We ran r²SCAN + spin-orbit coupling on electrons as charge carriers in Ta2O5 in C2/m, no. 12 and found that its maximum PF/τ at 300 K with a Seebeck coefficient of at least 100 μV/K in magnitude is 6.9 ×10¹⁰ W/(m K² s).
When holes in La2MgPtO6 in R-3 is calculated with HSE06 + spin-orbit coupling, the peak thermoelectric power factor per relaxation time at 300 K is 14 ×10¹⁰ W/(m K² s), the peak thermoelectric power factor per relaxation time at 600 K is 19 ×10¹⁰ W/(m K² s) and the peak thermoelectric power factor per relaxation time at 900 K is 17 ×10¹⁰ W/(m K² s).
When electrons as charge carriers in BaGeTeO6 in P-6c2, no. 188 is calculated with r²SCAN + spin-orbit coupling, the peak thermoelectric power factor per relaxation time at 300 K is 2.9 ×10¹⁰ W/(m K² s), the peak thermoelectric power factor per relaxation time at 600 K is 8.4 ×10¹⁰ W/(m K² s) and the peak thermoelectric power factor per relaxation time at 900 K is 14 ×10¹⁰ W/(m K² s).
We ran HSE06 + spin-orbit coupling on holes in Mg2ZnP2 in P3m1 and found that its peak thermoelectric power factor per relaxation time at 300 K is 8.9 ×10¹⁰ W/(m K² s), its peak thermoelectric power factor per relaxation time at 600 K is 30 ×10¹⁰ W/(m K² s) and its peak thermoelectric power factor per relaxation time at 900 K is 56 ×10¹⁰ W/(m K² s).
When electrons as charge carriers in ordered SrSe0.25S0.75 in P4/mmm, no. 123 is calculated with r²SCAN + spin-orbit coupling, the peak thermoelectric power factor per relaxation time at 300 K is 10 ×10¹⁰ W/(m K² s), the peak thermoelectric power factor per relaxation time at 600 K is 29 ×10¹⁰ W/(m K² s) and the peak thermoelectric power factor per relaxation time at 900 K is 50 ×10¹⁰ W/(m K² s).
When electrons in antifluorite Li2Te in Fm-3m is calculated with HSE06 + spin-orbit coupling, the peak thermoelectric power factor per relaxation time at 300 K is 7.9 ×10¹⁰ W/(m K² s), the peak thermoelectric power factor per relaxation time at 600 K is 22 ×10¹⁰ W/(m K² s) and the peak thermoelectric power factor per relaxation time at 900 K is 39 ×10¹⁰ W/(m K² s).
When hole carriers in Sn3S4 in R-3m, no. 166 is calculated with r²SCAN + spin-orbit coupling (remark: The undoped crystal's own electrons and holes change the coefficient by 10 μV/K or more up to 10²¹ per cm³ at 300 K, up to 10²¹ at 600 K and up to 10²¹ at 900 K, and the second set's often at heavier doping and lower temperature too. Those values hang on the overlap, and on giving electrons and holes the same relaxation time. r2SCAN can close a real gap. HSE06 gives these bands no gap), the peak thermoelectric power factor per relaxation time at 300 K is 2.9 ×10¹⁰ W/(m K² s), the peak thermoelectric power factor per relaxation time at 600 K is 2.4 ×10¹⁰ W/(m K² s) and the peak thermoelectric power factor per relaxation time at 900 K is 5.4 ×10¹⁰ W/(m K² s).
We ran HSE06 + spin-orbit coupling on electrons as charge carriers in Y6PdBr10 in P-1, no. 2 and found that its peak thermoelectric power factor per relaxation time at 300 K is 11 ×10¹⁰ W/(m K² s), its peak thermoelectric power factor per relaxation time at 600 K is 25 ×10¹⁰ W/(m K² s) and its peak thermoelectric power factor per relaxation time at 900 K is 34 ×10¹⁰ W/(m K² s).